reaction Ni(iPr-amd)* → Ni* + iPr-amd* on Al-terminated Ni2Al3(10-11), iPr-amd: N,N'-diisopropylacetamidinate
functional: rev-vdW-DF2
remark: this method missed its lab check
intrinsic activation energy of the surface step, from the adsorbed reactant: 1.05 eV